Simulation summary

Crystal & Symmetry & Case & Method & Mean atomic volume [A^3/atom] \\
\hline
Ni2GaGe & P21 & - & r2SCAN meta-GGA & 12.4 \\
Co$_2$GeAs$_5$ & Imm2 & no spin & r2SCAN meta-GGA & 17.4 \\
Tl$_7$Sc$_9$O$_{24}$ & R$\bar{3}$ & - & r2SCAN meta-GGA & 13.2 \\
Sc$_2$ZrTe$_4$ & P2$_1$/m & - & DFT (PBEsol) & 26.7 \\
LiCuSb2S4 & Pm & - & r2SCAN meta-GGA & 21.4 \\
Sr$_4$PbO$_5$ & I4/m & - & HSE06 hybrid DFT & 17.2 \\
BaCa7N4Br4 & R3m & - & r2SCAN meta-GGA & 21.6 \\
TiSn$_4$Ge$_3$O$_{12}$ & P$\bar{1}$ & - & r2SCAN meta-GGA & 15.6 \\